DFT results

At the r2SCAN+rVV10 level, double perovskite MoZnBa2O6 shows a bulk modulus of 147 GPa. According to r2SCAN+U, monoclinic VCa2O4 (#14) has a bulk modulus of 101 GPa. At the r2SCAN+U+rVV10 level, monoclinic WLuO4 (#13) shows a bulk modulus of 184 GPa. According to r2SCAN+rVV10, orthorhombic Dy4GeTe3 (#65) has a bulk modulus of 70 GPa.